Computed values

According to r²SCAN with HSE06 band edges + a polaron self-interaction correction, a substitutional B impurity at the Si site (BSi) in zircon-type ZrSiO₄ (remark: a charge may not be stable; the host's gap may be too narrow; the carriers probably lie mostly on the host's atoms; this method missed its lab check) has an acceptor ionization energy (-/0) of 1.45 eV and a transition level ε(-/0) measured down from the CBM of 5.00 eV.
According to HSE06 ΔSCF on r²SCAN+rVV10 geometries, an O atom (bonded to C, and to Hf of the surface; O-C 1.27 Å, O-surface Hf 2.20 Å) of intact adsorbed dicobalt hexacarbonyl tert-butylacetylene on clean m-HfO₂(1̄11) (coverage = 0.76/nm2) (remark: its lab check passed, but had no case like this; at best metastable, as a reacted form is lower) has an O 1s core-level binding energy (CLBE, from the surface's pre-adsorption vacuum level, aligned to one measured peak) of 536.45 eV and a binding energy offset of the oxygen 1s photoemission peak from the substrate's own peak of 0.97 eV.
At the DFT-r2SCAN level, an O atom (bonded to 1 In and 2 Ga; 2.66 Å from the defect) at an O vacancy holding two H (charge 0; as two H on metals; the missing O was bonded to 2 In and 1 Ga; nearest metals Ga at 2.0 Å, In at 2.0 Å, In at 2.2 Å, Ga at 3.2 Å and Ga at 3.4 Å) in amorphous In-Ga-Zn oxide (In:Ga:Zn = 3:2:1) (remark: not checked against measurements; a learned potential made the glass; with the core hole its sign may differ) shows an initial-state contribution to the O 1s binding energy shift from the average over O atoms in the defect-free film of 0.48 eV and an O 1s binding energy shift in the initial-state approximation, relative to the same atom without the defect of -0.05 eV.
According to harmonic transition-state theory on r²SCAN+rVV10//rev-vdW-DF2, the bond-breaking step N2H4* → NH2NH* + hydrogen adatom on molybdenum (321) with a preadsorbed (CH3)3CN density of 3.0 nm⁻² (periodic surface cell of 1.67 square nanometres) (remark: the same calculation in rev-vdW-DF2 missed its lab check on clean surfaces' barriers; the layer has a lower arrangement that the search missed; the search may have missed a lower arrangement of the layer; any barrier to entering the layer is left out) has a log10(reaction probability per collision from the gas) at 300 °C, site blocking by the layer ignored of 0.0.
At the HSE06 on r²SCAN geometries level, an In atom (bonded to 5 O and 1 H; to 6 O without the defect; 2.16 Å from the defect) at an O vacancy holding two H (charge 0; as two H on metals; the missing O was bonded to 4 In; nearest metals In at 2.1 Å, In at 2.3 Å, In at 2.4 Å, In at 2.8 Å and Zn at 3.7 Å) in amorphous oxide of In and Zn in the atomic ratio 2:1 (remark: such values missed their lab check, which had only other elements; a learned potential made the glass; the sign means little, as η is near 1) shows a ¹¹⁵In nuclear quadrupole coupling constant (C_Q) of -289 MHz.
According to r²SCAN on r²SCAN+rVV10 geometries, a Cl atom (in Cl4W; bonded to W; one of 4 alike) of the adsorbed product of the step O-H* + O-WCl5* → (O)2WCl4* + HCl (earlier: WCl6 binds at O-H and loses Cl as HCl) on amorphous SiO2 with 4.1 OH per nm² (coverage 0.69 per nm²) (remark: one small patch, and a learned potential made the glass; the surface is metastable, as it has a lower form; the product may have lower forms; less sure, as electrons probably drifted into a level that the hole pulls down) has a Q_Bader of Cl (final state, incl. core-hole charge) of 0.11 e and a Bader electron gain ΔN of the adsorbate in response to core ionization (overestimates the transferred charge) of 0.24.
According to vdW-DF2, MgCp2 adsorbed on bare Pd(111) (coverage 0.95 per nm², reacted: split into MgC5H5 (on Pd) and C5H5 (on Pd), 5 Mg-C bonds opened) has a min. d(Mg–Pd), adsorbate Mg to surface Pd of 2.68 Å.
According to rev-vdW-DF2, an ordered monolayer of the thiol C12H10S (R-SH → RS* + ½ H2, R = biphenyl-4-yl) on bare Rh(111) surface (4.02 molecules per square nanometre, with 2 in the computational cell) (remark: this kind of calculation missed its lab check; such changes were mostly too negative) has a work function shift ΔΦ on coating of -1.81 eV.
At the DFT-r2SCAN level, Sn on V's site in VN (P-6m2) (rich limits set by the pure elements or spontaneous vacancies, ignoring other compounds) (remark: not checked against measurements) shows a Sn impurity formation energy in the V-rich limit, referenced to bulk Sn of 6.81 eV and a Sn impurity formation energy in the N-rich limit, referenced to bulk Sn of 4.10 eV.
According to DFT-HSE06, a substitutional Be impurity at the Zr site (BeZr) in monoclinic ZrO₂ (P2₁/c) (total magnetic moment 0 μB for q = 0 and 1 μB for q = -1, metastable configuration at q = 0) (remark: it has rearranged away from the named sites; the same atoms are lower as another defect; one charge is never the lowest (negative U); the host also self-traps holes; from an extrapolated curve; such barriers missed their lab check, and real ones can be far lower) has a non-radiative hole-capture barrier by Marcus theory, starting from charge state -1 of 0.32 eV.
At the r²SCAN ΔSCF on r²SCAN+rVV10 geometries level, an N atom (in C2H6N; bonded to 2 C, and to Ti of the surface) of reacted ZrCp(NMe2)3 (split into C9H17N2Zr (on Si and Ti) and C2H6N (on Ti)) on bare, unpassivated (001) surface of the C54 polymorph of TiSi₂ (coverage = 0.64/nm2) (remark: its lab check passed, but had no case like this; the thin slab distorts; the surface is metastable, as it has a lower form; other products may be lower) shows a N 1s binding energy (referenced to the Fermi level, calibrated to one measured line) of 397.83 eV.
According to ωB97X-D3(BJ), the gas-phase protolysis Pt(MeCp)(CH3)2(NH2) + NH3 → Pt(MeCp)(CH3)(NH2)2 + CH4 has a molar reaction entropy Δ_rS at T = 298 K and p = 1 bar of -12.8 J/(mol K) and a zero-point vibrational energy contribution to the heat of reaction of -0.6 kJ mol⁻¹.